Simulation summary

Calculations on a surface Cu atom (bonded to 9 Cu, and to Ge of the adsorbate; level with the adsorbate-free surface's top heavy atom; one of 2 alike) beside reacted GeI4 (split into GeI (on Cu) and 3 × I (on Cu)) on adsorbate-free Cu (111) facet (adsorbed at a surface density of 1.14 × 10¹⁴ per cm²) with r2SCAN+rVV10 (remark: other products may be lower) yield a shortest Cu-Cu bond distance of 2.46 Å, a max. Cu-Cu bond distance of 2.59 Å and a Cu(surface)-Ge(adsorbate) bond distance of 2.39 Å.